{"compound": "[V(NH3)(H2O)5]²⁺ complex in water", "system": "spin-3/2 octahedral complex", "method": "ωB97M-V/SMD//B3LYP-D4 with no outer waters", "highest occupied MO energy [eV]": -7.750, "ε_LUMO (orbital may be diffuse) [eV]": 0.347, "continuum solvation energy [kJ mol⁻¹]": -867.0, "dipole moment about the center of mass [D]": 2.64}
{"compound": "aqueous [La(NH2OH)(OH)(H2O)6]²⁺", "system": "square antiprismatic, singlet, ligand bound by 1 amine N, protonated at O on N; ligand, in any protonation state: hydroxylamine", "method": "ωB97M-V/SMD//B3LYP-D4 with no outer waters", "highest occupied MO energy [eV]": -10.019, "ε_LUMO (orbital may be diffuse) [eV]": 0.284, "continuum solvation energy [kJ mol⁻¹]": -966.3, "dipole moment about the center of mass [D]": 11.04}